DFT results

MnFe2 (Cmcm), (011) surface / DFT (r2SCAN) / γ_surf 2.20 J/m2
Zr₅Pt₃C (P6₃/mcm, hexagonal), (202̄1) surface plane / DFT (r2SCAN) / γ_surf 1.98 J/m2
YFeSi₂ (Cmcm, orthorhombic), (010) surface plane / DFT (r2SCAN) / γ_surf 1.49 J/m2
MnFe₆In₃GaTiO₁₈ (Pnn2, orthorhombic), (010) surface plane / r2SCAN+U (remark: may be polar) / γ_surf 0.98 J/m2
Li₄AlBO₂N₂ (Pmmn, orthorhombic), (101) surface plane / DFT (r2SCAN) / γ_surf 0.81 J/m2
BaSrRuNbO₆ (P6₃/mmc, hexagonal), (101̄1) surface plane / DFT (r2SCAN) / γ_surf 1.50 J/m2
LaMoN₃ (C2/c, monoclinic), (221̄) surface plane / DFT (PBEsol) / γ_surf 1.05 J/m2
Tl₂Sb₂TeSeS₂ (P1̄, triclinic), (101) surface plane / r2SCAN+rVV10 (remark: perhaps lowered by a distortion) / γ_surf 0.26 J/m2
Ti₃MoFe₈ (R3m, rhombohedral), (112̄6) surface plane / DFT (r2SCAN) / γ_surf 2.59 J/m2
Sc6Ni8Rh8Si7 (Fm-3m), (100) surface, no spin / DFT (r2SCAN) / γ_surf 2.23 J/m2
Zn₂ScAlS₅ (R3m, rhombohedral), (0001) surface plane / r2SCAN+rVV10 / γ_surf 0.59 J/m2
WRe₃C₂ (P3m1, trigonal), (202̄3) surface plane / DFT (r2SCAN) / γ_surf 3.77 J/m2
cubic Laves phase LaNi₂, (110) surface plane, ISPIN = 1 / DFT (r2SCAN) (remark: perhaps lowered by a distortion) / γ_surf 1.01 J/m2
NiTi₆N₇ (C2/m, monoclinic), (203̄) surface plane / DFT (r2SCAN) / γ_surf 1.40 J/m2
TaMn2Fe6 (Imm2), (001) surface / DFT (r2SCAN) / γ_surf 2.46 J/m2
RbPO₃ (Cmcm, orthorhombic), (021) surface plane / DFT (r2SCAN) (remark: perhaps lowered by a distortion) / γ_surf 0.09 J/m2